Computed values

a (110)-oriented RuCoAl2 surface in No. 123 (8.2 Å thin film) was studied in GGA-PBEsol, where its density of states within about 0.2 eV of the Fermi level equals 0.935 states/eV per atom.
a (10-10)-oriented titanium mononitride surface in No. 194 (7.6 Å thin film) was studied in GGA-PBEsol, where its density of states within about 0.2 eV of the Fermi level equals 0.396 states/eV per atom.
The (010) surface of HfZrTiN3 in Imm2 (8.9 Å film) was studied in r²SCAN, where its density of states within about 0.2 eV of the Fermi level equals 0.434 states/eV per atom.
A (0001) film of Al3Ni2 (about 10 Å thick) was studied in GGA-PBEsol, where its density of states within about 0.2 eV of the Fermi level equals 0.256 states/eV per atom.
Within GGA-PBEsol, the (10-11) surface of Ir4Cd in R-3m (7.1 Å film) is found to have a density of states within about 0.2 eV of the Fermi level of 1.244 states/eV per atom.
a (100)-oriented CoNiSi4 surface in No. 12 (12.3 Å thin film) was studied in GGA-PBE, where its density of states within about 0.2 eV of the Fermi level equals 0.254 states/eV per atom.
InAlPSb in R3m was studied in GGA-PBE, where its density of states within about 0.2 eV of the Fermi level equals 0.075 states/eV per atom.
a (11-20)-oriented CoNiSbI surface in No. 156 (7.8 Å thin film) was studied in GGA-PBEsol, where its density of states within about 0.2 eV of the Fermi level equals 0.878 states/eV per atom.
Within r²SCAN, the (110) surface of CoNiCu in Imm2 (10.1 Å film) is found to have a density of states within about 0.2 eV of the Fermi level of 0.772 states/eV per atom, a spin polarisation near the Fermi level of -63.22 % and a largest spin moment on one atom of 1.951 μB.
Within GGA-PBEsol, a (100)-oriented TiGeSi surface in No. 43 (6.2 Å thin film) is found to have a density of states within about 0.2 eV of the Fermi level of 0.777 states/eV per atom.
An atomically thin sheet of hafnium ditelluride in No. 164 (2L) was studied in r²SCAN, where its density of states within about 0.2 eV of the Fermi level equals 0.220 states/eV per atom.
Within GGA-PBEsol, rock-salt tin arsenide is found to have a density of states within about 0.2 eV of the Fermi level of 0.310 states/eV per atom and a mean Fermi velocity of 15.17 10⁵ m/s.
a (100)-oriented MgIn3 surface in No. 139 (9.2 Å thin film) was studied in r²SCAN, where its density of states within about 0.2 eV of the Fermi level equals 0.444 states/eV per atom.
A film, in (110) orientation, of NiPt (film thickness ~8 Å, {100}-oriented with respect to the parent cubic axes, Cu in place of the outermost Pt) was studied in DFT-LDA, where its density of states within about 0.2 eV of the Fermi level equals 1.592 states/eV per atom, its spin polarisation near the Fermi level equals -54.26 % and its largest spin moment on one atom equals 0.646 μB.
Within r²SCAN, a (100)-oriented RuCuAl4 surface in No. 97 (5.9 Å thin film) is found to have a density of states within about 0.2 eV of the Fermi level of 0.597 states/eV per atom.
Within AM05, a (010)-oriented ScTiN2 surface in No. 59 (8.8 Å thin film) is found to have a density of states within about 0.2 eV of the Fermi level of 0.209 states/eV per atom.
a (100)-oriented ordered TiSi0.5Ge1.5 surface in No. 5 (6.4 Å thin film) was studied in GGA-PBE, where its density of states within about 0.2 eV of the Fermi level equals 0.691 states/eV per atom.
Within GGA-PBE, a (11-20)-oriented AuSbTe2 surface in No. 160 (6.2 Å thin film) is found to have a density of states within about 0.2 eV of the Fermi level of 0.502 states/eV per atom.
a (0001)-oriented tantalum digermanide surface in No. 180 (9.0 Å thin film) was studied in r²SCAN, where its density of states within about 0.2 eV of the Fermi level equals 0.625 states/eV per atom.
a (110)-oriented Ru2ZnGe surface in No. 123 (8.4 Å thin film) was studied in r²SCAN+rVV10, where its density of states within about 0.2 eV of the Fermi level equals 1.183 states/eV per atom.
Within GGA-PBEsol, Co2Ag in No. 139 is found to have a density of states within about 0.2 eV of the Fermi level of 0.812 states/eV per atom, a mean Fermi velocity of 3.590 10⁵ m/s, a spin polarisation near the Fermi level of -60.37 %, a shear modulus (Hill average) of 69.03 GPa, a Young's modulus (Hill average) of 182.1 GPa and an elastic constant C11 of 263.6 GPa.
Ti2NP in No. 166 was studied in GGA-PBE, where its density of states within about 0.2 eV of the Fermi level equals 0.394 states/eV per atom and its mean Fermi velocity equals 2.857 10⁵ m/s.
HfTiN in No. 65 was studied in GGA-PBEsol, where its density of states within about 0.2 eV of the Fermi level equals 0.457 states/eV per atom.
CaYAgGe in No. 12 was studied in rev-vdW-DF2, where its density of states within about 0.2 eV of the Fermi level equals 0.620 states/eV per atom.
Within r²SCAN, a (010)-oriented HfTiNbN3 surface in No. 44 (8.7 Å thin film) is found to have a density of states within about 0.2 eV of the Fermi level of 0.353 states/eV per atom.
The (010) surface of Ti9Se2 in Pbam (23.0 Å film) was studied in DFT-LDA, where its density of states within about 0.2 eV of the Fermi level equals 1.225 states/eV per atom.
Within GGA-PBEsol, a (111)-oriented LuIn3 surface in No. 221 (5.2 Å thin film) (remark: doubtful) is found to have a density of states within about 0.2 eV of the Fermi level of 0.804 states/eV per atom.
Within GGA-PBEsol, a (010)-oriented TiNbCN surface in No. 12 (6.1 Å thin film) is found to have a density of states within about 0.2 eV of the Fermi level of 0.456 states/eV per atom.
MnFe in No. 221 was studied in DFT-LDA, where its density of states within about 0.2 eV of the Fermi level equals 1.179 states/eV per atom, its mean Fermi velocity equals 3.020 10⁵ m/s, its spin polarisation near the Fermi level equals 51.90 % and its largest spin moment on one atom equals 1.565 μB.
a (100)-oriented Rh2Co4Ni surface in No. 44 (3.9 Å thin film) was studied in GGA-PBE, where its density of states within about 0.2 eV of the Fermi level equals 1.467 states/eV per atom, its spin polarisation near the Fermi level equals -53.43 % and its largest spin moment on one atom equals 1.986 μB.
a (10-10)-oriented hcp scandium surface (8.6 Å thin film) was studied in GGA-PBE, where its density of states within about 0.2 eV of the Fermi level equals 2.005 states/eV per atom.
a (11-20)-oriented alpha-thallium metal surface (10.3 Å thin film) was studied in revPBE+SOC (remark: doubtful), where its density of states within about 0.2 eV of the Fermi level equals 0.539 states/eV per atom.